At the MACE-MPA-0 (machine-learned potential) level, Co2 Mo1 Rh1 (space group P4/mmm) shows a frequency of the lowest Γ-point optical mode (negative values denote imaginary frequencies) of 110.1 cm-1.
At the GGA-PBEsol level, SnSiO3 (space group R-3) shows an electron band mass of 0.85 m_e.
At the revTPSS level, LaPd (space group Cmcm) shows an average DOS within approximately ±0.2 eV of the Fermi level of 0.748 states/eV per atom and an average electron speed at the Fermi level of 4.948 10⁵ m/s.
At the GGA-PBE level, zinc-blende BP (space group F-43m) (at 6 GPa) shows a calculated band-gap energy of 1.2 eV. Experimentally, BP (F-43m) at ambient pressure has a band gap of 2.1 eV (indirect).